Q: What does HSE give for a regular Si-Si bond with added OH near the interface of nitrided SiO2 on Si(001) (1.2 Å into the Si from interface 1) (remark: one site in one model; a lower structure may be missing; its rebonding leaves an atom further out short of a bond; the defect moves or rebonds away from this site; not checked against measurements)?
A: The OH binding energy (positive = bound) vs. the free radical, charge state 0 before and after is 2.51 eV.

Task: estimate the HSE result for an In dangling bond (backed by two P and one O) with added OH near the interface of Al2O3 on In-terminated InP(001) (0.4 Å into the InP from interface 1, the upper cation-terminated (001) face of InP against Al2O3) (remark: one site in one model; the site was built around H, so may be tight; a lower structure may be missing; the passivant also bonds to other atoms; not checked against measurements).
Answer: OH binding energy (positive = bound) vs. the free radical, charge state 0 before and after 3.97 eV and energy released on binding a free OH radical, EF at the CBM of InP 3.97 eV